Formula & Case & Functional & Remark & ⁶³Cu NQCC (eQV_zz/h) [MHz] & Quadrupole asymmetry parameter \\
\hline
corundum (Al$_2$O$_3$) & Mg$_{Al}$–Cu$_{i}$ complex, charge -1, spin 1/2, about C3 symmetry, nucleus: Cu with 2 Al at 2.12 to 2.35 Å and 6 O at 2.14 to 2.18 Å, part of the defect, 2.12 Å from the atom with the most spin & HSE06 & not checked against measurements; this charge is never the stable one & -6.93 & 0.00 \\